Simulation summary

Within r2SCAN+rVV10, an isolated Na atom on F–Si(111) with one F bonded to every outermost Si atom (remark: may depend on the cell and k-mesh; an idealized termination) is found to have a shortest distance to an F atom at the transition state of the lowest-barrier hop of 2.16 Å, a vertical distance above the clean surface's outermost atom at the saddle of the minimum-barrier hop of 1.07 Å and an unsigned Hirshfeld spin moment of the adatom in the transition state for the easiest hop of 0.00 μ_B.